| Formula | Symmetry | Case | Method | Result |
|---|---|---|---|---|
| Sr5MgZn2 | Fmmm | neutral Mg-on-Zn antisite, 32-atom cell | rMS-RPBEl | density of states within about 0.4 eV of the Fermi energy 1.086 states/eV per atom |
| monoclinic Sr₂AsPF₂ | #6 | - | DFT (r2SCAN) | density of states within about 0.4 eV of the Fermi energy 0.151 states/eV per atom; ΔH_mix relative to SrAsF (Cmcm) and SrPF (Cmcm) 8.670 meV per atom |
| orthorhombic Cu₃SbSe₄ | #31 | - | r2SCAN+SOC | density of states within about 0.4 eV of the Fermi energy 0.327 states/eV per atom |
| tetragonal V₈Zn | #139 | - | MS1 | density of states within about 0.4 eV of the Fermi energy 1.212 states/eV per atom |
| Mn3PtNi4 | Cmmm | Fe substituting for Pt, 1 in 4 | DFT (r2SCAN) | density of states within about 0.4 eV of the Fermi energy 0.563 states/eV per atom; spin polarization near the Fermi level -38.08 %; net spin magnetization integrated over the cell 60.46 Bohr magnetons; maximum local spin moment 3.801 Bohr magnetons |
| orthorhombic In₃GaN₂As₂ | #38 | neutral point defect N_As, 32-atom cell | r2SCAN+SOC | density of states within about 0.4 eV of the Fermi energy 0.109 states/eV per atom |
| Hf2TaS4Se2 | P3m1 | neutral Ta-on-Hf antisite (next to 6 S), 36-atom cell | r2SCAN+rVV10 | density of states within about 0.4 eV of the Fermi energy 0.331 states/eV per atom |
| tetragonal Sr₂Zn₄AlGe₃ | #115 | neutral point defect V_Zn (site 1 of 3), 30-atom cell | DFT (r2SCAN) | density of states within about 0.4 eV of the Fermi energy 0.266 states/eV per atom |
| Fe3Pd13 | Amm2 | neutral Pd vacancy (site 5 of 7), 32-atom cell | hybrid DFT (HSE06) | density of states within about 0.4 eV of the Fermi energy 0.401 states/eV per atom; spin polarization near the Fermi level -50.15 %; net spin magnetization integrated over the cell 28.78 Bohr magnetons; maximum local spin moment 3.833 Bohr magnetons |
| monoclinic YPd₄Ga₈ | #12 | - | hybrid DFT (HSE06) | density of states within about 0.4 eV of the Fermi energy 0.256 states/eV per atom |
| monoclinic CaLa₃Ti₄O₁₂ | #6 | - | DFT (r2SCAN) | density of states within about 0.4 eV of the Fermi energy 0.402 states/eV per atom |
| trigonal Ca₃IrIn₃Ge₂ | #157 | - | BEEF-vdW | density of states within about 0.4 eV of the Fermi energy 0.532 states/eV per atom |
| cubic Y₄PdGa₁₂ | #229 | neutral point defect Ga_Y, 34-atom cell | DFT (PBEsol) | density of states within about 0.4 eV of the Fermi energy 0.305 states/eV per atom |
| trigonal Ti₃IrRhIn₃ | #143 | point defect Ru_Rh, 1 in 6 | DFT (r2SCAN) | density of states within about 0.4 eV of the Fermi energy 0.485 states/eV per atom |
| L12 TiAl₃ | - | point defect Si_Al, 1 in 48 | DFT (r2SCAN) | density of states within about 0.4 eV of the Fermi energy 0.508 states/eV per atom |
| monoclinic Sr₂HfIrO₆ | #12 | neutral point defect Srᵢ, 30-atom cell | BEEF-vdW | density of states within about 0.4 eV of the Fermi energy 0.324 states/eV per atom; spin polarization near the Fermi level -16.06 %; net spin magnetization integrated over the cell 0.869 Bohr magnetons; maximum local spin moment 0.272 Bohr magnetons |
| MgPt3 | Pm-3m | neutral Pt vacancy, 32-atom cell | hybrid DFT (HSE06) | density of states within about 0.4 eV of the Fermi energy 0.605 states/eV per atom |
| tetragonal Y₂ZrN₃ | #139 | point defect Sc_Y, 1 in 10 | DFT (PBEsol) | density of states within about 0.4 eV of the Fermi energy 0.185 states/eV per atom |
| trigonal Hf₈C₃N₃S₂ | #164 | neutral point defect V_C (site 2 of 2), 48-atom cell | hybrid DFT (HSE06) | density of states within about 0.4 eV of the Fermi energy 0.226 states/eV per atom |
| monoclinic Ti₄GeSb₇ | #6 | - | DFT (LDA) | density of states within about 0.4 eV of the Fermi energy 0.417 states/eV per atom |
| orthorhombic Sr₂MgGa₃Sn₄ | #21 | point defect Bi_Sn (site 1 of 3), 1 in 12 | TM | density of states within about 0.4 eV of the Fermi energy 0.354 states/eV per atom |
| Ti8Al2C3N3 | P3m1 | - | hybrid DFT (HSE06) | density of states within about 0.4 eV of the Fermi energy 0.327 states/eV per atom |
| orthorhombic Zr₁₀Cu₄InGa | #65 | - | DFT (r2SCAN) | density of states within about 0.4 eV of the Fermi energy 0.834 states/eV per atom; ΔH_mix relative to Zr₅Cu₂In (I4/mmm) and Zr₅Cu₂Ga (I4/mmm) 4.564 meV per atom |
| SnGe6Si | Cm | - | GFN1-xTB (tight binding) | density of states within about 0.4 eV of the Fermi energy 0.091 states/eV per atom |